We ran DFT-PBE on a (010) slab of Ge5Si (Imm2) (film thickness: 6.1 Å, termination: H) and found that its surface energy γ relative to the bulk crystal and gas-phase H2 is 0.346 J m-2.
When a (11-20) slab of hexagonal-diamond germanium (film thickness: 8.0 Å, termination: H) is calculated with DFT-PBEsol, the surface energy γ relative to the bulk crystal and gas-phase H2 is 0.366 J m-2.
We ran DFT-PBE on a (10-10) slab of 2H-SiGe (film thickness: 6.8 Å, termination: H) (remark: doubtful: it includes the strain energy of another functional's geometry) and found that its surface energy γ relative to the bulk crystal and gas-phase H2 is 0.192 J m-2.
When a (11-20) slab of SnSi2Ge3 (P3m1) (film thickness: 4.0 Å, termination: H) is calculated with DFT-PBEsol, the surface energy γ relative to the bulk crystal and gas-phase H2 is 0.231 J m-2.